Calculated properties

MgSc2Se4 [I-42m] was studied in DFT (LDA), where its electron effective mass m* equals 1.09 m_e. Within DFT (PBEsol), cubic InSn3N [Pm-3m, #221] (remark: without LO-TO splitting) is found to have a top zone-centre optical mode of 113 cm⁻¹.